According to PBEsol on r²SCAN geometries, H on O's site (1.8 Å into the monoclinic HfO2(010) from the electrode's outer plane; nearest its centre are H at 0.0 Å, Mo at 1.8 Å and Hf at 2.0 Å) in a stack of m-HfO2(010) sandwiched by Mo(110) electrodes (remark: atoms' shifts narrowly missed their lab check; one small model of the interface; atoms move off their sites) has an initial-state Mo 3d core-electron binding energy shift (ΔCEBE) induced by the defect on one atom lying 3.1 Å from its centre, the lower in value of 2 classes at that radius of -0.29 eV, an initial-state contribution to the defect-induced Mo 3d binding-energy shift ΔEB of an individual atom 3.1 Å from the defect center (algebraically higher of 2 distinct shifts at that distance) of -0.12 eV, an initial-state O 1s core-electron binding energy shift (ΔCEBE) induced by the defect on one atom lying 3.2 Å from its centre, the lower in value of 2 classes at that radius of -0.01 eV, an initial-state contribution to the defect-induced O 1s binding-energy shift ΔEB of an individual atom 3.2 Å from the defect center (algebraically higher of 2 distinct shifts at that distance) of 0.12 eV, an initial-state Mo 3d core-electron binding energy shift (ΔCEBE) induced by the defect on one atom lying 3.4 Å from its centre, the lower in value of 2 classes at that radius of -0.20 eV and an initial-state contribution to the defect-induced Mo 3d binding-energy shift ΔEB of an individual atom 3.4 Å from the defect center (algebraically higher of 2 distinct shifts at that distance) of -0.02 eV.